Computed values

4H-SiC, arsenic–carbon complex (As_Si–C_i), 4H polytype, charge 0, spin 1/2, on the hexagonal site of Si, about Cs symmetry, nucleus: C with 3 Si at 1.87 to 1.90 Å and 1 As at 1.90 Å, 3.0 Å from the atom with the most spin, mean of 2 alike by DD-PBE0 on HSE06 geometries => carbon-13 contact hyperfine coupling 25.5 MHz, b(¹³C) (where A∥ = a + 2b) 2.90 MHz, N↑ − N↓ in the atom's Voronoi cell 0.028 electrons
bare Mo(110), inhibitor layer of hexamethyldisilazane (bound by SiMe3(NHSiMe3) → SiC3H10N* + SiC3H9*), 1.54 nm² cell by optB88-vdW//r2SCAN+rVV10 (remark: r2SCAN+rVV10 missed its lab check on layers' densities and losses) => reaction energy per molecule for raising the grafting density from 0 to 0.7 nm⁻² -2.21 eV, reaction energy per molecule for raising the grafting density from 0.7 to 1.3 nm⁻² -2.32 eV, reaction energy per molecule for raising the grafting density from 1.3 to 2 nm⁻² 0.76 eV
gaseous MoCl5(NHtBu), name: (tert-butylamido)pentachloromolybdenum by B2GP-PLYP-D3(BJ)//ωB97X-D3(BJ) (remark: not checked against measurements; the neutral has a lower form; the ion is at best metastable) => adiabatic ionization potential with rearrangement of the cation 8.53 eV
Ti(C6H6)(NH2)(ads) → Ti(C6H6)(ads) + NH2(ads) on mixed-terminated (N/Ti) TiN(100) by rev-vdW-DF2 (remark: this method puts whole depositions too far uphill) => ΔE_rxn (species adsorbed separately) 1.41 eV
the aqueous cleavage of the Si-N bond of Si(OH)3-NHSiH3 (a cluster model of silicon nitride) by H2O2 (keeping its O-O bond), 3 further explicit waters, etchant at 1 mol/L, associative path by ωB97M-V/C-PCM//B3LYP-D4 (remark: this method missed its lab check; the change with temperature is unreliable; ωB97M-V's Si-N barriers are far below those from measured etch rates) => log10 of the per-bond transition state theory rate in s⁻¹ at 80 °C in 1 M etchant -2.9
Al0.5Ga0.5As (110) surface, otherwise clean, reaction H* + H* → H2(g) (recombinative desorption) at two bonded surface atoms (Ga-H and As-H), slab model with a 1.36 nm² lateral cell by rev-vdW-DF2//r2SCAN+rVV10 (remark: r2SCAN+rVV10 missed its lab check on barriers; a higher saddle may lie on the way; one random arrangement of the alloy) => Ea 1.27 eV, energy barrier of the reverse surface reaction, from adsorbed products 1.34 eV
the aqueous oxidation of the Si-Si bond of Si(SiH3)3-SiH3 (a cluster model of silicon) by HO2⁻, 3 further explicit waters, etchant at 1 mol/L, multistep oxidation by r2SCAN-D4/SMD//B3LYP-D4 (remark: this method missed its lab check; the change with temperature is unreliable) => log10 of the per-bond transition state theory rate in s⁻¹ at 80 °C in 1 M etchant 5.4
the gas-phase dissociative ionization e⁻ + Pd(PF3)2 → Pd(PF3)⁺ + PF3 + 2 e⁻ by B2GP-PLYP-D3(BJ)//ωB97X-D3(BJ) (remark: not checked against measurements) => thermodynamic threshold energy at 0 K 10.05 eV
Al2Ti (Cmmm), interstitial Al, with the a axis shorter than b by PBEsol + transition-state theory with r2SCAN vibrations (remark: the same calculation in r2SCAN missed its lab check on diffusion in compounds; the barrier is too low for transition-state theory) => log10(D_defect,c / cm² s⁻¹) at 300 °C -3.1
single Zn atom on free-standing graphene with a six-atom vacancy (one ring removed) whose 6 edge atoms are substituted by O by HSE06+rVV10 on r2SCAN+rVV10 geometries (remark: not checked against measurements) => barrier to cross the sheet from its landing position 0.49 eV
SiHN(C(CH3)(NCH3))(CH3)_ad → Me-amd_ad + SiH_ad at the (100) surface of Ni2Si (δ phase, Ni-terminated, b < a < c), Me-amd: N,N'-dimethylacetamidinate by optB88-vdW//rev-vdW-DF2 (remark: the same calculation in rev-vdW-DF2 missed its lab check) => barrier height from the adsorbed reactant to the transition state 0.65 eV
InGaZnO4 (P2/m), tin–hydrogen complex (Sn_Ga–H_i), ordered cations, spin moment of 1 μB in the +1 charge state and 0 μB in the 0 charge state, with the 0 state in a metastable geometry by DD-r2SCAN (remark: one charge is never the lowest (negative U); the pair isn't bound at some charges; one vibration describes it poorly; from an extrapolated curve; such values missed their lab check) => Huang–Rhys factor in charge state 0, starting from the geometry of charge state +1 41
AlN, interstitial boron atom (B_i) by HSE06 (remark: a lower state may be missing; this method missed its lab check) => maximum stable charge state 3 e, lowest value of q among the stable charge states -3 e
rutile GeO2 (P42/mnm), tungsten on the germanium site (W_Ge), charge +2, atom: Ge with 6 O at 1.84 to 1.95 Å, 3.0 Å from the defect by r2SCAN => ground-state partial charge on germanium from Bader analysis 2.59 e, change in Ge Bader charge relative to the perfect crystal 0.01 e
Al_Hf substitutional defect in the TaC(001)/m-HfO2(001)/TaC(001) heterostructure, d = 2.2 Å from the electrode's outermost plane, interface 1, 1 C + 5 O coordination, 7.5×10¹³ cm^-2 by PBEsol (remark: one site in one model; only its sign was checked against measurements) => shift in electron barrier height (positive if the EWF increases) 0.12 eV
gaseous SnClI, name: chloroiodotin by ωB97X-D3(BJ) => Sn Hirshfeld charge 0.42 e, Cl Hirshfeld charge -0.25 e, I Hirshfeld charge -0.17 e